DFT results

Crystal; Space group; System; Functional; Remark; Result
MgScZr; P4/nmm; -; DFT-PBEsol; -; volume 23 Å³/atom
L12 TaCo3; Pm-3m; Mo substituting for Co, 1 in 24; DFT-PBEsol; -; "lattice constant a 3.611 Å; mean distance from the doped site to its 12 nearest neighbours 2.602 Å; change in volume per atom 1.837 %"
Ta4W5; P-3m1; (10-10) face, 11.7 Å thick layer; DFT-PBEsol; -; work function 4.2 eV
Ti3Te2; I4/mmm; point defect v_Ti^{0} (10-fold site), 45-atom supercell; mBEEF; -; density of states within about 0.4 eV of the Fermi level 0.758 states/eV per atom
La2Pd6B; R-3m; -; DFT-r2SCAN; -; density of states within about 0.4 eV of the Fermi level 0.300 states/eV per atom
Ti2VSi2Ge; Cmmm; -; PBEsol+DMFT; -; "largest lasting moment of a d shell in the paramagnet 0.224 μB; largest instantaneous moment of a d shell 1.835 μB; mass enhancement of the quasiparticles 1.195"
CuBiO3; Pnma; (100) surface, 6.6 Å film; vdW-DF-cx; doubtful: it includes the strain energy of another functional's geometry; surface energy 0.8 J/m2
CsLi2Sb; Pmmn; point defect v_Sb^{0}, 32-atom supercell; DFT-PBEsol; doubtful: the moment doesn't fit the electron count, so bands are partly filled on this k-mesh; "net spin moment of the cell 0.683 μB; largest spin moment on one atom 0.021 μB"